Computed values

| Compound | Symmetry | Theory | Rigidity modulus [GPa] | Tensile modulus [GPa] |
|---|---|---|---|---|
| Y5Ag2Bi | I4/mcm, no. 140 | DFT-PBEsol | 23 | 62 |
| Co3Be2Al | P-3m1, no. 164 | DFT-r2SCAN | 132 | 325 |
| Co2GaAl | Fm-3m | r2SCAN+rVV10 | 121 | 297 |
| Be3TeSe2 | Cc, no. 9 | r2SCAN+rVV10 | 51 | 125 |
| Ba2La5As3S4 | R-3m, no. 166 | DFT-r2SCAN | 38 | 96 |
| Hg4Ti6Ta4O25 | C2, no. 5 | r2SCAN+U | 45 | 117 |
| CoMnO4 | C2/c | r2SCAN+U | 72 | 178 |
| La2LuGa4AlO12 | I4_1/acd, no. 142 | DFT-r2SCAN | 83 | 214 |